Simulation summary

With r2SCAN, we obtain for tetragonal cesium potassium iridium oxide (CsK₂IrO₄) (space group I4/mmm, No. 139) a hole eff. mass (ab plane) of 9.7 m_0 and a c-axis hole effective mass of 46 m_0. Calculations on trigonal MnY₆Ge₂S₁₄ (space group P3, No. 143) with r2SCAN yield a hole eff. mass (ab plane) of 16 m_0.